DFT results

DFT-r2SCAN run on Mg3In4Sn in #12 finished: interband contribution to ε_2 at 3 eV = 6.3, interband contribution to ε_2 at 5 eV = 1.3